Calculated properties

[B2GP-PLYP-D3(BJ)//ωB97X-D3(BJ)] gas-phase ion-pair formation e⁻ + CoCp(CO)(OH2) → CoCp(CO)⁻ + H2O⁺ + e⁻ (remark: not checked against measurements; a ground state's spin is unsure; spin-contaminated): thermodynamic threshold (T = 0 K) = 11.81 eV
[CCSD(T)//ωB97X-D3(BJ)] gas-phase ion-pair formation e⁻ + GeMe(OMe)2 → GeMe(OMe)⁺ + OCH3⁻ + e⁻ (remark: not checked against measurements): thermodynamic threshold (T = 0 K) = 8.96 eV
[CCSD(T)//ωB97X-D3(BJ)] gas-phase ion-pair formation e⁻ + ZnMe(NMe2) → ZnMe⁻ + NMe2⁺ (rearranged) + e⁻ (remark: not checked against measurements): thermodynamic threshold (T = 0 K) = 8.07 eV
[r2SCAN-D4//ωB97X-D3(BJ)] gas-phase reaction e + Y(NCO)₃ → NCO⁺ + Y(NCO)₂ + 2e (remark: not checked against measurements): thermodynamic threshold (T = 0 K) = 16.91 eV
[B2GP-PLYP-D3(BJ)//ωB97X-D3(BJ)] the gas-phase dissociative ionization e⁻ + Co(CO)2(NO)(PMe3) → Co(CO)(NO)(PMe3) + CO⁺ + 2 e⁻ (remark: not checked against measurements): thermodynamic threshold (T = 0 K) = 15.72 eV
[CCSD(T)//ωB97X-D3(BJ)] gas-phase dissociative ionization e⁻ + TaCl3(OMe) → TaCl3 + OCH3⁺ (rearranged) + 2 e⁻ (remark: not checked against measurements; a ground state's spin is unsure): thermodynamic threshold (T = 0 K) = 11.66 eV
[PBE0-D3(BJ)//ωB97X-D3(BJ)] the gas-phase dissociative electron attachment e⁻ + ZrH(iPr)3 → ZrH(iPr)2 + iPr⁻ (remark: not checked against measurements): thermodynamic threshold (T = 0 K) = 3.06 eV
[B2GP-PLYP-D3(BJ)//ωB97X-D3(BJ)] dissociative electron capture by gaseous TeH(NiPr₂) to form the TeH⁻ anion and neutral NiPr₂ (remark: not checked against measurements): thermodynamic threshold (T = 0 K) = -0.30 eV
[ωB97M-V//ωB97X-D3(BJ)] gas-phase ion-pair formation e⁻ + ZnCl(NMe2) → ZnCl⁻ + NMe2⁺ (rearranged) + e⁻ (remark: not checked against measurements): thermodynamic threshold (T = 0 K) = 6.42 eV
[CCSD(T)//ωB97X-D3(BJ)] gas-phase ion-pair formation e⁻ + SiF3(OSiMe3) → SiF3⁻ + OSiMe3⁺ (rearranged) + e⁻ (remark: not checked against measurements): thermodynamic threshold (T = 0 K) = 10.01 eV
[ωB97M-V//ωB97X-D3(BJ)] gas-phase ion-pair formation e⁻ + Te(NH2)(NHtBu) → Te(NHtBu)⁺ + NH2⁻ + e⁻ (remark: not checked against measurements; a ground state's spin is unsure; spin-contaminated): thermodynamic threshold (T = 0 K) = 9.09 eV
[B2GP-PLYP-D3(BJ)//ωB97X-D3(BJ)] gas-phase dissociative ionization e⁻ + Pd(OH)(Me-amd) → Pd(Me-amd) + OH⁺ + 2 e⁻, Me-amd: N,N'-dimethylacetamidinato (remark: not checked against measurements): thermodynamic threshold (T = 0 K) = 15.98 eV
[ωB97M-V//ωB97X-D3(BJ)] gas-phase dissociative electron attachment e⁻ + Co(EtCp)(OH) → Co(OH)⁻ + EtCp (remark: not checked against measurements): thermodynamic threshold (T = 0 K) = 2.34 eV
[CCSD(T)//ωB97X-D3(BJ)] gas-phase dissociative ionization e⁻ + CoCp(OH2) → CoCp⁺ + H2O + 2 e⁻ (remark: not checked against measurements; some of this molecule's thresholds have a large triples correction): thermodynamic threshold (T = 0 K) = 7.76 eV
[PBE0-D3(BJ)//ωB97X-D3(BJ)] gas-phase dissociative ionization e⁻ + LaCl2(OtBu) → LaCl(OtBu) + Cl⁺ + 2 e⁻ (remark: not checked against measurements): thermodynamic threshold (T = 0 K) = 18.18 eV
[B2GP-PLYP-D3(BJ)//ωB97X-D3(BJ)] gas-phase dissociative ionization e⁻ + ScH(iPr)2 → Sc(iPr)2⁺ (rearranged) + H + 2 e⁻ (remark: not checked against measurements): thermodynamic threshold (T = 0 K) = 7.97 eV
[r2SCAN-D4//ωB97X-D3(BJ)] gas-phase dissociative electron attachment e⁻ + MnCp(CO)2(CNMe) → MnCp(CO)(CNMe)⁻ + CO, CNMe: methyl isocyanide (remark: not checked against measurements; the double hybrid and the other functionals disagree): thermodynamic threshold (T = 0 K) = 1.04 eV
[r2SCAN-D4//ωB97X-D3(BJ)] gas-phase electron-impact dissociative ionization e + Mn(CF₃)(CO)₅ → Mn(CF₃)(CO)₄⁺ + CO + 2e (remark: not checked against measurements; the double hybrid and the other functionals disagree; a ground state's spin is unsure): thermodynamic threshold (T = 0 K) = 10.55 eV
[CCSD(T)//ωB97X-D3(BJ)] NbBr₄⁺ + Br + 2e⁻ channel in electron ionization of gaseous NbBr₅ (remark: not checked against measurements): thermodynamic threshold (T = 0 K) = 9.57 eV
[r2SCAN-D4//ωB97X-D3(BJ)] gas-phase dissociative ionization e⁻ + Co(CO)(NO)(py) → Co(CO)(py)⁺ + NO + 2 e⁻, py: pyridine (remark: not checked against measurements; the double hybrid and the other functionals disagree): thermodynamic threshold (T = 0 K) = 8.16 eV
[CCSD(T)//ωB97X-D3(BJ)] gas-phase dissociative ionization e⁻ + GaMe2(SiMe3) → GaMe2 + SiMe3⁺ + 2 e⁻ (remark: not checked against measurements): thermodynamic threshold (T = 0 K) = 9.26 eV
[ωB97M-V//ωB97X-D3(BJ)] the gas-phase dissociative electron attachment e⁻ + Co(EtCp)F → Co(EtCp)⁻ + F (remark: not checked against measurements): thermodynamic threshold (T = 0 K) = 4.75 eV
[B2GP-PLYP-D3(BJ)//ωB97X-D3(BJ)] MoF₅(hmds) + e⁻ → MoF₅⁻ + hmds DEA channel in the gas phase, hmds: bis(trimethylsilyl)amido (remark: not checked against measurements): thermodynamic threshold (T = 0 K) = -0.36 eV
[CCSD(T)//ωB97X-D3(BJ)] gas-phase dissociative ionization e⁻ + LaCl2(OiPr) → LaCl(OiPr) + Cl⁺ + 2 e⁻ (remark: not checked against measurements): thermodynamic threshold (T = 0 K) = 18.14 eV